Computed values

Formula & Symmetry & Case & Method & Mean nearest-neighbour (NN) spacing [Å] & Film thickness t from the outermost nuclear positions [Å] & Minimum atomic pair distance r_min [Å] \\
\hline
Pt3AuZn2(110) slab & P4/mmm, tetragonal & 10.1 Å slab & r2SCAN & 2.637 & 8.225 & 2.547 \\